Q: What does ωB97M-V/C-PCM//B3LYP-D4 give for aqueous-phase acidic hydrolysis of the silicon–nitrogen bond by H3O⁺ in silicon nitride modeled as the Si(NH2)3-NH2 cluster (plus 4 explicit H2O, etchant conc. 1 M, proceeding associatively) (remark: this method missed its lab check; a structure keeps a stray imaginary mode)?
A: The Gibbs free energy of the first intermediate (adduct) relative to the separated reactants at 25 °C is -28.4 kJ mol⁻¹.

Task: estimate the DFT (r2SCAN) result for F_{O} in cubic Y2O3 [Ia-3] (total magnetic moment 0 μB for q = +1 and 1 μB for q = 0) (remark: this method missed its lab check).
Answer: (+/0) level relative to the valence band maximum 4.30 eV and (+/0) level's depth below the conduction band minimum 0.38 eV